First-principles data

We ran transition-state theory on rev-vdW-DF2//r2SCAN+rVV10 (no better than guessing on published processes) on the initial uptake of bis(ethylbenzene)molybdenum with no inhibitor on bare Mo(110) versus amorphous Si2N2O with 1.7 NH2, 3.4 OH and 3.4 NH per nm² (p_precursor = 10 Pa) (remark: this method missed its lab check on sticking probabilities; first steps on ideal surfaces, not a film's selectivity; one patch of a glass that a learned potential made; the limits are for a further step that takes 1 s or no time; the slab has a lower form; this approach missed its lab check on selectivity; uptake on Mo(110) may be too high; uptake on Si2N2O is rough) and found that its lower bound on log10 of the ratio of uptake rates, Mo(110) to Si2N2O, at 150 °C is 13.1, its lower bound on log10 of the ratio of uptake rates, Mo(110) to Si2N2O, at 250 °C is 11.8, its lower bound on log10 of the ratio of uptake rates, Mo(110) to Si2N2O, at 350 °C is 10.9, its orders of magnitude by which uptake on Mo(110) is faster than on Si2N2O at 150 °C, upper limit is 19.6, its orders of magnitude by which uptake on Mo(110) is faster than on Si2N2O at 250 °C, upper limit is 19.5 and its orders of magnitude by which uptake on Mo(110) is faster than on Si2N2O at 350 °C, upper limit is 19.4.